{"compound": "KV₄S₈", "space_group": "R3m", "system": "(0001) face", "method": "DFT-r2SCAN", "surface energy [J/m²]": 0.16}
{"compound": "MgPtAu₄Sc₂O₈", "space_group": "C2/m", "system": "(621̄) face", "method": "DFT-r2SCAN", "remark": "may be polar", "surface energy [J/m²]": 1.20}
{"compound": "ScNi₂Pt₉CuZn₃", "space_group": "Pmmm", "system": "(201) face", "method": "DFT-r2SCAN", "surface energy [J/m²]": 1.84}
{"compound": "Ag₂CrO₄", "space_group": "Fddd", "system": "(113) face, NM calculation", "method": "DFT-r2SCAN", "surface energy [J/m²]": 0.37}